Q: What does r2SCAN meta-GGA give for TaW4Cr4 (space group I4/mmm) (+2% biaxial strain in the (001) plane)?
A: The mean atomic volume is 15 Å3/atom.

Task: estimate the MACE-MPA-0+D3(BJ) (machine-learned potential) result for Y6MoO12 (space group R-3, No. 148).
Answer: incompressibility 143 GPa

Q: What does MACE-MPA-0 (machine-learned potential) give for Nb5In11 (space group P4mm, No. 99)?
A: The lowest zone-center optical phonon frequency (negative if imaginary) is 24.40 cm^-1.

Q: What does HSE06 hybrid DFT give for Al3B5N8 (space group P-6m2, No. 187) (at 2 GPa) (remark: doubtful: the cells may differ in a second way, such as a distortion that only some of them made, so their differences needn't come from the stated change)?
A: The calculated bandgap is 0.9 eV.